Computed values

crystal  space group  case  theory  theoretical Eg [eV]
Sc₃Mn₂IrSnGe₂  Amm2, orthorhombic  -  BLYP  0.00
Mg₄Sn₃  Immm, orthorhombic  (110) slab, thickness t = 7.9 Å  HSE06  0.00
Ti₂CSb  P6₃/mmc, hexagonal  -  PBEsol  0.00
Mn2IrRh2PtAlGa  I212121  -  HSE06  0.00